{"formula": "reduced-density amorphous InGaZnO₄ (ρ = 5.53 g cm⁻³)", "case": "O atom (bonded to 2 In and 1 Ga; to 2 In, 1 Ga and 1 Zn without the defect; 2.91 Å from the defect) at an O vacancy holding one H (charge -1; as H on metal; the missing O was bonded to 1 Ga and 2 Zn; nearest metals Ga at 1.8 Å, Zn at 2.1 Å, Zn at 2.6 Å, In at 2.9 Å and Ga at 3.1 Å)", "xc": "DFT (r2SCAN)", "remark": "not checked against measurements; a learned potential made the glass; the structure isn't a minimum in HSE06; it may ionize in a larger cell; metals trap two of the electrons, and in HSE06 such forms are almost never as stable as charge +1; includes a lasting rearrangement of the glass; without the cell's charged background, about 0.2 eV higher per unit of positive charge; with the core hole its sign may differ", "initial-state O 1s binding-energy shift (relative to its element's mean in the defect-free film) [eV]": -0.10, "initial-state O 1s binding-energy shift (relative to the same atom without the defect) [eV]": -0.33}